Calculated properties

[PBEsol on r2SCAN geometries] interstitial Mg in amorphous Ga2O3, Fermi level at the middle of the band gap (remark: not checked against measurements; a learned potential made the glass): most stable charge state = 2 e
[LAK on r2SCAN geometries] non-crystalline In–Ga–Zn oxide with [In]:[Ga]:[Zn] = 3:2:1, O atom (bonded to 2 In, 1 Ga and 1 Zn at 1.90 to 2.28 Å) (the lower in coupling of 2 such), undefected host, quenched structure no. 5 (remark: such values missed their lab check; a learned potential made the glass): quadrupole coupling C_Q of ¹⁷O = -2.90 MHz
[LAK with a full core hole on r2SCAN geometries] amorphous In-Ga-Zn oxide (In:Ga:Zn = 4:1:1), O atom (neighbours In at 2.06 Å (which has 6 O), In at 2.06 Å (5 O), In at 2.20 Å (6 O)), defect-free, quenched sample 5, 1 eV broadening, energy scale calibrated to ZnO's measured peak (remark: such values missed their lab check; a learned potential made the glass): onset of the O K-edge absorption (where the cross-section reaches 0.25 Mb) = 531.37 eV, centroid of the O K-edge absorption (over 528 to 548 eV) = 538.09 eV, peak energy of the O K-edge absorption (1st of 2 peaks) = 532.9 eV, peak energy of the O K-edge absorption (2nd of 2 peaks) = 537.4 eV
[PBE0-D3(BJ) on r2SCAN+rVV10 geometries] amorphous Na2Si2O5, reaction Na-O + NH3 → Na-NH2 + H-O of one molecule with one Na-O bond, at one 2.27 Å bond picked for a low transition state, with the attacked Na bonded to 4 O, and the leaving O to 1 Si and 3 Na at angles of 88°, 120° and 139° to the bond (remark: the same calculation in r2SCAN+rVV10 missed its lab check on reaction energies; a learned potential made the glass; other bonds change too; the search is unsure in glasses with a metal; includes a lasting rearrangement of the glass): reaction energy (from the free gas and the empty glass, negative if favourable) = 0.17 eV
[TASK] an O vacancy near the interface of amorphous Al2O3 on bixbyite In2O3(001), 5.2 Å into the amorphous Al2O3 from interface 1 (remark: one site in one model; one charge is only metastable; the defect moves or rebonds away from this site; a lower structure may be missing; the same calculation in HSE06 missed its lab check): transition level above valence band of bixbyite In2O3 (+2/+1) = 4.83 eV, transition level above valence band of bixbyite In2O3 (+2/0) = 4.26 eV
[harmonic transition-state theory on optB88-vdW//rev-vdW-DF2] the reaction N2H4* → NH2NH* + H* on Mo(321) precovered with 7.2 Cl per nm², 1.11 nm² cell (remark: the same calculation in rev-vdW-DF2 missed its lab check on clean surfaces' barriers): log10 of the forward rate constant in s⁻¹ (200 °C) = 6.4, log10 of the forward rate constant in s⁻¹ (300 °C) = 7.6, log10 of the forward rate constant in s⁻¹ (400 °C) = 8.4, log10 of the backward rate constant in s⁻¹ (300 °C, per site at unit coverages) = 2.9
[r2SCAN] Ge_2O≡Ge• dangling bond with added OH, near the Al2O3/Ge(001) interface, bottom interface Ge(001)/Al2O3, no. 2, 0.2 Å on the Ge side (remark: one site in one model; the site was built around H, so may be tight; a lower structure may be missing; the passivant also bonds to other atoms; not checked against measurements): passivation reaction energy (negative if exothermic) exchanging atoms with O2 molecules and H2 molecules (Fermi level at mid-gap of Ge) = -2.81 eV, passivation reaction energy (negative if exothermic) from H2O, releasing 1/2 H2 (Fermi level at mid-gap of Ge) = -0.33 eV
[ωB97X-D3(BJ)] the reactant complex of the gas-phase protolysis MoO2(acac)2 + HCOOH → MoO2(HCOO)(acac) + Hacac, singlet; Hacac: acetylacetone (enol), acac: acetylacetonate: entropy at 298 K and 1 bar relative to the separated reactants = -167.6 J/(mol K), total Hirshfeld charge on the first reactant's atoms = 0.07 e
[r2SCAN] hydrogen interstitial defect in a-Sn-Zn-O, Sn/Zn = 1/2, average over samples, Fermi energy at the conduction band bottom, with respect to ½H2 (remark: a learned potential made the glass; not checked against measurements): formation energy at the most stable site (charge +1) = -1.23 eV, formation energy at the most stable site (charge -1, counting only the hydride at -1) = 0.62 eV
[r2SCAN] Ru2Al3 (I4/mmm, tetragonal), Sb diffusion by exchange with a vacancy, starting from an Sb_Ru–V_Ru pair, whose minimum-energy arrangement puts Sb on the Al sublattice: Bader charge of Sb (at the transition state) = -1.16 e, magnetic moment of Sb (at the transition state) = 0 μB, relaxation volume (at the transition state) = 15.8 Å³, shortest Sb-Al distance (at the transition state) = 2.72 Å, shortest Sb-Ru distance (at the transition state) = 2.80 Å
[rev-vdW-DF2] amorphous InGaZnO4 with 6.9 OH/nm², band of the rock of CH3 bonded to Si (the lower in wavenumber of 2 such; one mode per cell) at the reacting site after the step O-H* + O-SiMe2(NMe2)* → (O)2SiMe2* + HNMe2 (earlier: SiMe2(NMe2)2 binds at O-H and loses NMe2 as HNMe2), 1.2 nm² supercell (remark: such values missed their lab check in r2SCAN+rVV10; one small patch, and a learned potential made the glass; the product may have lower forms): harmonic wavenumber = 733 cm-1
[ωB97M-V/SMD//B3LYP-D4] the aqueous oxidation of the Si-Ge bond of Si(OH)-Ge at a corner of a ten-atom cage cut from silicon and capped with H, as on a (111) face, with Si elsewhere (a cluster model of SiGe) by peracetic acid, 3 further explicit waters, etchant at 1 mol/L, multistep oxidation (remark: this method missed its lab check; ωB97M-V's barriers for Ge and SiGe are far above those from measured etch rates): Gibbs energy barrier at 25 °C (largest rise from the reactants or any minimum reached first) = 88.0 kJ/mol, log10 of the Eyring rate per bond in s⁻¹ (25 °C, 1 mol/L of etchant) = -2.6, log10 of the second-order Eyring rate constant per bond in L mol⁻¹ s⁻¹ (25 °C, dilute limit) = -2.6